With r²SCAN+rVV10, we obtain for a gain peak (mostly the N-H stretch of hydrogen-bonded NH2 bonded to Hf and Si) in the infrared difference spectrum (after less before, reacting groups only, field normal to the surface, 20 cm-1 line width) of the step N-HfCl(NH2)2* + NH3 → N-Hf(NH2)3* + HCl (earlier: HfCl4 binds at N-H and loses Cl as HCl, then NH3 replaces the grafted group's Cl with NH2, releasing HCl (twice)) on β-Si3N4(0001) with 6.0 NH2/nm² and 6.0 NH/nm² (in-plane cell area of 1.5 nm²) (remark: such values missed their lab check in r2SCAN+rVV10; the product may have lower forms) a band position (harmonic approximation) of 3370 1/cm.